Computed values

| Crystal | Symmetry | Case | Functional | Result |
|---|---|---|---|---|
| LiAg₅F₆ | P-3m1 | lattice fixed to that of Na₅LiF₆ | DFT-r2SCAN | calculated energy band gap 0.0 eV |
| Zn₆SeS₂Te₃ | P31m | (0001)-plane biaxial strain: +1.6% | PET-OMat-S (machine-learned potential) | atomic volume 26 Å^3/atom |